[hybrid DFT (HSE06)] tetragonal rutile SnO₂, Zn_Sn-N_O complex, charge 0, spin 1/2, about C1 symmetry, nucleus: O with 3 Sn at 2.05 to 2.08 Å, 2.8 Å from the atom with the most spin: isotropic ¹⁷O hyperfine coupling a = -9.19 MHz, axial ¹⁷O hyperfine coupling b (A∥ = a + 2b) = -4.66 MHz, quadrupole coupling eQVzz/h of ¹⁷O = 6.46 MHz, field-gradient asymmetry η = 0.16, net spin on the atom (in its Voronoi cell) = 0.025 electrons, net s spin on the atom (in its PAW sphere) = 0.001 electrons
[hybrid DFT (HSE06)] HfZrO₄ (space group Pc), point defect Rh_Hf, polar orthorhombic phase, Hf and Zr in alternate (001) planes, charge -2, spin 1/2, about C1 symmetry, nucleus: O with 1 Hf at 2.03 Å and 2 Zr at 2.03 to 2.12 Å, 2.83 Å from the atom with the most spin: isotropic ¹⁷O hyperfine coupling a = -10.7 MHz, axial ¹⁷O hyperfine coupling b (A∥ = a + 2b) = -1.63 MHz, quadrupole coupling eQVzz/h of ¹⁷O = 0.85 MHz, field-gradient asymmetry η = 0.69, net spin on the atom (in its Voronoi cell) = 0.014 electrons, net s spin on the atom (in its PAW sphere) = 0.001 electrons
[DD-PBE0 on HSE06 geometries] zircon-type HfSiO₄, point defect Mn_Hf, charge -1, spin 2, about C2v symmetry, nucleus: O with 1 Si at 1.64 Å, 1 Mn at 1.97 Å and 1 Hf at 2.28 Å, 1.97 Å from the atom with the most spin, mean of 2 alike: isotropic ¹⁷O hyperfine coupling a = 4.34 MHz, axial ¹⁷O hyperfine coupling b (A∥ = a + 2b) = 1.29 MHz, net spin on the atom (in its Voronoi cell) = -0.009 electrons
[DD-PBE0 on HSE06 geometries] monoclinic HfO2 (space group P21/c), Os on Hf's site, charge 0, spin 1, about C1 symmetry, nucleus: O with 1 Os at 2.01 Å and 2 Hf at 2.11 to 2.16 Å, 2.01 Å from the atom with the most spin: isotropic ¹⁷O hyperfine coupling a = -1.79 MHz, axial ¹⁷O hyperfine coupling b (A∥ = a + 2b) = -6.32 MHz, quadrupole coupling eQVzz/h of ¹⁷O = -4.60 MHz, net spin on the atom (in its Voronoi cell) = 0.089 electrons
[r²SCAN on HSE06 geometries] orthorhombic Si₂N₂O (space group Cmc2₁), O_N-Al_Si complex, charge +1, spin 1/2, about C1 symmetry, nucleus: O with 2 Si at 1.60 to 1.64 Å, 2.65 Å from the atom with the most spin (remark: in a test radical the isotropic part was over 25% off the all-electron value): isotropic ¹⁷O hyperfine coupling a = -9.58 MHz, axial ¹⁷O hyperfine coupling b (A∥ = a + 2b) = -5.38 MHz
[PBEsol on HSE06 geometries] rutile GeO₂, point defect Zn_Ge, charge +1, spin 3/2, about C2h symmetry, nucleus: O with 3 Ge at 1.87 to 1.92 Å, 2.54 Å from the atom with the most spin, mean of 4 alike (remark: another electronic state than HSE06's; not a gapped ground state in this method): isotropic ¹⁷O hyperfine coupling a = -1.23 MHz, axial ¹⁷O hyperfine coupling b (A∥ = a + 2b) = -3.52 MHz, quadrupole coupling eQVzz/h of ¹⁷O = 6.70 MHz, net spin on the atom (in its Voronoi cell) = 0.062 electrons
[hybrid DFT (HSE06)] baddeleyite (ZrO₂), Y_Zr-Ta_Zr complex, charge -1, spin 1/2, about C1 symmetry, nucleus: O with 3 Zr at 2.12 to 2.30 Å and 1 Ta at 2.19 Å, 2.19 Å from the atom with the most spin: isotropic ¹⁷O hyperfine coupling a = 0.54 MHz, axial ¹⁷O hyperfine coupling b (A∥ = a + 2b) = -3.67 MHz, quadrupole coupling eQVzz/h of ¹⁷O = -1.14 MHz, field-gradient asymmetry η = 0.86, net spin on the atom (in its Voronoi cell) = 0.037 electrons, net p spin on the atom (in its PAW sphere) = 0.007 electrons
[PBEsol on HSE06 geometries] α-Al₂O₃ (space group R3̄c), point defect Nb_Al, charge +1, spin 1/2, about C1 symmetry, nucleus: O with 3 Al at 1.86 to 1.99 Å and 1 Nb at 2.01 Å, 2.01 Å from the atom with the most spin: isotropic ¹⁷O hyperfine coupling a = 1.27 MHz, axial ¹⁷O hyperfine coupling b (A∥ = a + 2b) = -7.55 MHz, net spin on the atom (in its Voronoi cell) = 0.066 electrons
[PBEsol on HSE06 geometries] wurtzite ZnO (space group P63mc), Cu on Zn's site next to Na on Zn's site, charge 0, spin 1, about Cs symmetry, nucleus: O with 1 Cu at 1.89 Å and 3 Zn at 2.02 to 2.04 Å, 1.89 Å from the atom with the most spin, mean of 2 alike: isotropic ¹⁷O hyperfine coupling a = -15.7 MHz, axial ¹⁷O hyperfine coupling b (A∥ = a + 2b) = -13.0 MHz, quadrupole coupling eQVzz/h of ¹⁷O = -2.84 MHz, net spin on the atom (in its Voronoi cell) = 0.194 electrons
[DD-PBE0 on HSE06 geometries] alpha-quartz SiO₂ (space group P3₂21), Naᵢ-Zr_Si complex, charge 0, spin 1/2, about C1 symmetry, nucleus: O with 1 Si at 1.58 Å, 1 Zr at 2.06 Å and 1 Na at 2.14 Å, 2.06 Å from the atom with the most spin (remark: this charge is never the stable one): isotropic ¹⁷O hyperfine coupling a = -6.50 MHz, axial ¹⁷O hyperfine coupling b (A∥ = a + 2b) = -3.20 MHz, quadrupole coupling eQVzz/h of ¹⁷O = -3.57 MHz, net spin on the atom (in its Voronoi cell) = 0.047 electrons
[DD-PBE0 on HSE06 geometries] rutile TiO2 (space group P42/mnm), Os on Ti's site, charge 0, spin 1, about D2h symmetry, nucleus: O with 3 Ti at 1.95 to 1.97 Å, 4.08 Å from the atom with the most spin, mean of 8 alike: isotropic ¹⁷O hyperfine coupling a = -0.24 MHz, axial ¹⁷O hyperfine coupling b (A∥ = a + 2b) = -0.31 MHz, quadrupole coupling eQVzz/h of ¹⁷O = 1.45 MHz, net spin on the atom (in its Voronoi cell) = 0.003 electrons
[DD-PBE0 on HSE06 geometries] tetragonal SrTiO₃ (space group I4/mcm), point defect Cr_Ti, charge -1, spin 3/2, about C1 symmetry, nucleus: O with 1 Ti at 1.90 Å, 1 Cr at 1.97 Å and 3 Sr at 2.65 to 2.75 Å, 1.97 Å from the atom with the most spin, mean of 3 alike (remark: some of the distortion may be the host's own; its structure isn't quite that of the measured centre): isotropic ¹⁷O hyperfine coupling a = 2.77 MHz, axial ¹⁷O hyperfine coupling b (A∥ = a + 2b) = 1.07 MHz, quadrupole coupling eQVzz/h of ¹⁷O = -2.08 MHz, net spin on the atom (in its Voronoi cell) = 0.025 electrons
[r²SCAN on HSE06 geometries] hexagonal La₂O₃ (space group P3̄m1), Hᵢ-N_O complex, charge -1, spin 1/2, on the O site with 6 La at a mean 2.73 Å, about C3v symmetry, nucleus: O with 4 La at 2.30 to 2.42 Å and 1 H at 2.64 Å, 2.64 Å from the atom with the most spin, mean of 3 alike (remark: this charge is never the stable one; in a test radical the isotropic part was over 25% off the all-electron value): isotropic ¹⁷O hyperfine coupling a = -4.93 MHz, axial ¹⁷O hyperfine coupling b (A∥ = a + 2b) = -3.91 MHz
[r²SCAN on HSE06 geometries] cubic Y₂O₃ (space group Ia3̄), point defect Fe_Y, charge -2, spin 3/2, on the Y site with 6 O at a mean 2.28 Å, about C1 symmetry, nucleus: O with 3 Y at 2.17 to 2.23 Å, 2.84 Å from the atom with the most spin (remark: in a test radical the isotropic part was over 25% off the all-electron value): isotropic ¹⁷O hyperfine coupling a = -3.13 MHz, axial ¹⁷O hyperfine coupling b (A∥ = a + 2b) = -1.37 MHz
[hybrid DFT (HSE06)] monoclinic InGaZnO₄ (space group P2/m), Li_Zn-Ga_Zn complex, Ga and Zn ordered in rows, charge +1, spin 1/2, about C1 symmetry, nucleus: O with 1 Ga at 1.92 Å, 1 Li at 2.01 Å and 1 Zn at 2.04 Å, with the most spin: isotropic ¹⁷O hyperfine coupling a = -50.0 MHz, axial ¹⁷O hyperfine coupling b (A∥ = a + 2b) = -127 MHz, quadrupole coupling eQVzz/h of ¹⁷O = -13.8 MHz, field-gradient asymmetry η = 0.34, net spin on the atom (in its Voronoi cell) = 0.842 electrons, net s spin on the atom (in its PAW sphere) = 0.012 electrons
[DD-PBE0 on HSE06 geometries] β-Ga₂O₃, Li_Ga-Fe_Ga complex, charge -2, spin 5/2, on the Ga site with 6 O at a mean 2.00 Å and the Ga site with 6 O at a mean 2.00 Å, about C1 symmetry, nucleus: O with 2 Ga at 1.82 to 1.92 Å and 1 Fe at 2.03 Å, 2.03 Å from the atom with the most spin: isotropic ¹⁷O hyperfine coupling a = -12.5 MHz, axial ¹⁷O hyperfine coupling b (A∥ = a + 2b) = -2.40 MHz, quadrupole coupling eQVzz/h of ¹⁷O = 4.49 MHz, net spin on the atom (in its Voronoi cell) = 0.095 electrons